zinc-blende BeSe: calculated and measured properties

Lattice constant a: calculated: optB88-vdW 5.182 Å; revPBE+D3 5.073 Å; revTPSS 5.167 Å; AM05 5.145 Å; PBEsol 5.135 Å; HSE06 5.144 Å; PBE0 5.151 Å; r²SCAN 5.167 Å; PBE 5.178 Å; vdW-DF2 5.267 Å; r2SCAN+rVV10 5.148 Å; LDA 5.082 Å; RPBE 5.223 Å; HSEsol 5.119 Å | lab: 5.13 Å (sphalerite); 5.139 Å (sphalerite, 298 K)